First-principles data

* second transition state in the aqueous cleavage of the Ge-Si bond of GeH(OH)2-SiH3 (a cluster model of SiGe) by F⁻ with NH4⁺, 3 further explicit waters, etchant at 1 mol/L, its parts already together, associative path; at this point: Ge-Si breaks: B3LYP-D4/C-PCM r(Ge–Si_leaving) 3.545 Å, abs(ν_imag) 84 cm-1